| crystal | symmetry | case | functional | result |
|---|---|---|---|---|
| CoPtNi6Si8 | Pm | - | r2SCAN+rVV10 | mean density of states in a window of roughly ±0.4 eV centred on E_F 0.265 states/eV per atom |
| monoclinic K1 Rb1 S5 | Cm | in the unit cell of RbKSe5 | hybrid DFT (HSE06) | conduction-band effective mass 1.25 m0 |
| orthorhombic Ba2 O3 Sr1 | Immm | Imm2 ordering | hybrid DFT (HSE06) | energy relative to the Immm ordering 0.000 meV atom⁻¹ |
| Ta3WTi2C6 | P-3m1 | -1% uniaxial strain along [11-20] | hybrid DFT (HSE06) | calculated bandgap energy 0.00 eV |